Computed values

Pb5Te2I6 in C2/m
functional: HSE06
calculated smallest direct gap: 1.967 eV

cubic Al7 Cd1 in Fm-3m
functional: PBEsol
lowest optical phonon at the zone centre (negative if imaginary): 71.15 cm⁻¹

triclinic Ga1 S2 in P-1
functional: DSH
calculated band gap: 2.73 eV

rhombohedral Mn1 Te2 in R-3m
functional: r2SCAN+rVV10
magnetic moment: 1.04 μB per atom

trigonal ordered BeZnS1.5Se0.5 in P3m1
functional: PET-MAD-S 1.6 (machine-learned potential)
lowest optical phonon at the zone centre (negative if imaginary): 56.97 cm⁻¹

tetragonal As2 S2 Te1 in I4/mmm
functional: HSE06
calculated band gap: 0.00 eV

C8H14O4 in P1
functional: rVV10
lattice constant a: 5.587 Å
lattice constant b: 6.156 Å
lattice constant c: 6.499 Å
density: 1.375 g/cm³
mean distance to the nearest neighbour: 1.104 Å
shortest distance from C to its first shell of neighbours: 1.097 Å

MnFePtNi5 in Amm2
functional: PBEsol
volume: 11.4 Å³ per atom

rhombohedral Cu1 In1 O6 Sn2 in R3, -1% uniaxial strain along [11-20]
functional: vdW-DF-cx
energy relative to the unstrained cell: 0.641 meV/atom
uniaxial stress, positive in tension: -1.665 GPa

Zr5Cu2Al in I4/mmm
functional: SCAN+rVV10
remark: doubtful: it includes the strain energy of another functional's geometry
formation energy: -0.23 eV per atom

rhombohedral Cl1 Cs1 Se3 in R3m
functional: PBEsol
density: 3.216 g/cm³
mean distance to the nearest neighbour: 2.667 Å
lattice constant a: 7.286 Å
lattice constant c: 13.65 Å
mean distance from the Se site to its first shell of neighbours: 2.419 Å

tetragonal Hf2 La2 O5 Se2 in I4/mmm
functional: mBJ
onset of strong absorption (10 per μm): 3.296 eV
reflectance at 589 nm: 16.36 %
refractive index at 589 nm: 2.358
extinction coefficient at 589 nm: 0.000
refractive index at 193 nm: 2.308
extinction coefficient at 193 nm: 1.281